Simulation summary

r²SCAN predicts that cubic Laves phase CePt$_{2}$ has a crystallographic density D$_{x}$ of 15.1 g/cm^3.
r²SCAN gives Ca3Ag5F12 (space group P-62m) a crystallographic density D$_{x}$ of 5.13 g/cm^3.
r²SCAN predicts that La2Pd3AlSn4 (space group P-4m2) has a crystallographic density D$_{x}$ of 7.97 g/cm^3.
r²SCAN gives Pr3Si2S8Cl (space group #15) a crystallographic density D$_{x}$ of 3.84 g/cm^3. As measured, it has a density of 3.972 g/cm³ (single crystal, X-ray density).
r²SCAN predicts that Cu$_{19}$La$_{5}$P$_{12}$ (space group P$\bar{6}$2m, hexagonal) has a crystallographic density D$_{x}$ of 6.79 g/cm^3.
r²SCAN predicts that AgF$_{10}$Sr$_{4}$ (space group R$\bar{3}$m, rhombohedral) has a crystallographic density D$_{x}$ of 4.61 g/cm^3.
r²SCAN predicts that CuErSb$_{2}$ (space group P4/nmm, tetragonal) has a crystallographic density D$_{x}$ of 8.82 g/cm^3.
r²SCAN predicts that Ba2Pt4InGe3 (space group P-4m2) has a crystallographic density D$_{x}$ of 10.7 g/cm^3.